Computed values

(0001) surface of β-Si₃N₄ bearing 6.0 NH₂ and 6.0 NH per square nanometer, band of the N-H stretch of NH bonded to two Si (one mode per cell) at the reacting site after the step N-HfCl3* + NH3 → N-HfCl2(NH2)* + HCl (earlier: HfCl4 binds at N-H and loses Cl as HCl), cell area 1.5 nm²; r2SCAN+rVV10 (remark: not checked against measurements; the product may have lower forms); IR intensity per cell from the dynamic dipole normal to the surface: 13 km/mol
Q³ α-cristobalite SiO₂(101) surface (4.9 SiOH nm⁻²), band of the Hf-O stretch of OH bonded to Hf (mixed with the Zr-O stretch of O bonded to Hf and Zr; one mode per cell) at the reacting site after the step Hf-O-H* + ZrCl4 → Hf-O-ZrCl3* + HCl (earlier: HfCl4 binds at O-H and loses Cl as HCl, then H2O replaces the grafted group's Cl with OH, releasing HCl (three times)), cell area 1.6 nm²; PBEsol (remark: not checked against measurements; the product may have lower forms; rough, from few k-points); in-plane infrared intensity Ix + Iy per cell: 400 km/mol
(2×1)-reconstructed Si(100) surface with each dimer atom capped by a single H, band of the skeletal bend at Si bonded to C, two O and Si (mixed with the skeletal bend at CH2 bonded to two C; the lower in wavenumber of 2 such; one mode per cell) at the reacting site after the step Si-H* + Si(nPr)(OMe)3 → Si-Si(nPr)(OMe)2* + MeOH, cell area 1.2 nm²; rev-vdW-DF2 (remark: not checked against measurements; the product may have lower forms; less sure, as it couples to atoms that were held); IR intensity per cell from the dynamic dipole normal to the surface: 0.1 km/mol
hydroxylated α-Al2O3(0001), with 15.3 bridging OH per nm², band of the O-H stretch of hydrogen-bonded OH bonded to two Al (the highest in wavenumber of 3 such; one mode per cell) at the reacting site after the step O-H* + MoF6 → O-MoF5* + HF, 1.4 nm² cell; rev-vdW-DF2 (remark: not checked against measurements; the product may have lower forms); IR intensity per cell from the dynamic dipole normal to the surface: 71 km/mol
amorphous HfO₂ surface carrying 6.7 × 10¹⁴ OH/cm², band of the O-H stretch of OH bonded to two Hf (the highest in wavenumber of 3 such; one mode per cell), cell area 1.2 nm²; PBEsol (remark: not checked against measurements; one small patch, and a learned potential made the glass; rough, from few k-points); in-plane infrared intensity Ix + Iy per cell: 7.0 km/mol
Ge(100)-(2×1) with 0.5 ML OH and 0.5 ML H (one of each on every dimer, OH all on one side of the row), band of the bend of GeH bonded to three Ge (2 modes per cell) at the reacting site before the step O-H* + MoO2Cl2 → O-MoO2Cl* + HCl, cell area 1.3 nm²; PBEsol (remark: not checked against measurements); IR intensity per cell from the dynamic dipole normal to the surface: 0.3 km/mol